Simulation summary

formula; symmetry; functional; result
Ti5TaRh4; P4/mmm; r²SCAN; maximum ρλ over the transport axes 42.4 ×10⁻¹⁶ Ω m²
Cs3ReCl8; P63mc; r²SCAN+rVV10; volume per atom 31.8 Å³/atom
MgMn3O(PO4)3; P21/m; r²SCAN+U; second-order elastic constant C46 1.2 GPa
LaPt2O4; I41/a; r²SCAN; "imaginary part of the dielectric constant due to interband transitions at 0.5 eV 24; imaginary part of the dielectric constant due to interband transitions at 0.75 eV 7.7; imaginary part of the dielectric constant due to interband transitions at 1 eV 3.4; imaginary part of the dielectric constant due to interband transitions at 1.25 eV 2.0; imaginary part of the dielectric constant due to interband transitions at 1.5 eV 1.8; imaginary part of the dielectric constant due to interband transitions at 2 eV 0.90"
LiScPdSn; F-43m; r²SCAN; "distance between the nearest lithium and scandium atoms 2.81 Å; distance between the nearest lithium and tin atoms 2.81 Å; distance between the nearest scandium and palladium atoms 2.81 Å"
Sr3Ca2Sb3; P63/mcm; r²SCAN+rVV10; "d ln M/d ln V -0.06; bulk modulus (K) 35.5 GPa"
Sc6SbAs3S2; C2/m; r²SCAN; "second-order elastic constant C44 82.3 GPa; second-order elastic constant C55 53.5 GPa; second-order elastic constant C66 49.4 GPa; second-order elastic constant C15 17.2 GPa; second-order elastic constant C25 -7.0 GPa; second-order elastic constant C35 -6.4 GPa"
Sr3Cu2O6; I4/mmm; r²SCAN; "Cu-site Vzz 2.29 ×10²¹ V/m²; copper electric field gradient (EFG) asymmetry parameter 0.07; Cu quadrupolar coupling magnitude 12.2 MHz; highest-frequency Cu NQR line 6.10 MHz"
WMo3; Cmcm; r²SCAN; ΔHf 0.00 eV/atom
C16H32CoN6O14; P-1; r²SCAN+rVV10; "n(C 2p) per atom summed over filled states 2.6; normalized first moment of the occupied C 2p projected density of states about the VBM -5.88 eV; n(O 2p) per atom summed over filled states 4.9; normalized first moment of the occupied O 2p projected density of states about the VBM -5.04 eV"
NaH2ICl8; C2/m; r²SCAN+rVV10; "calculated direct gap Eg^dir 2.73 eV; calculated Eg^SOC 2.39 eV"
Ta4Nb2Zn3C3; C2/c; r²SCAN; "distance between the nearest tantalum and carbon atoms 2.15 Å; distance between the nearest niobium and carbon atoms 2.20 Å; distance between the nearest tantalum and zinc atoms 2.80 Å"